Simulation summary

| Crystal | System | Method | Remark | Ionization potential change ΔI compared with the bare slab (bulk valence band top to vacuum level, both faces averaged) [eV] |
|---|---|---|---|---|
| a free-standing (010) film of 6 cation layers cut from polar orthorhombic (Pca21) ZrO2 | polar axis c, with 2 NH3 taken up on each face per 27 Å² cell | one-shot HSE06 on r2SCAN+rVV10 orbitals and geometries | not checked against measurements; the bare film is only metastable; sensitive to the arrangement of H | -3.11 |